Simulation summary

Compound & Symmetry & Theory & off-diagonal fraction κ$_{OD}$/κ$_{L}$ at room temperature (BTE, r2SCAN) [%] & Anisotropy factor κ$_{lat}$(max)/κ$_{lat}$(min) at room temperature from the BTE with the r2SCAN meta-GGA & 300 K lattice thermal conductivity (LTC) in the lowest-κ direction from r2SCAN Boltzmann transport calculations [W m-1 K-1] & r2SCAN Boltzmann-equation mean phonon linewidth relative to frequency at room temperature [%] & Average lattice thermal conductivity at room temperature from the Boltzmann transport equation with r2SCAN [W m-1 K-1] \\
\hline
AgCuInGaTe4 & I-4 & Boltzmann equation in r2SCAN+rVV10 & 2.34 & 1.09 & 3.35 & 1.98 & 3.56 \\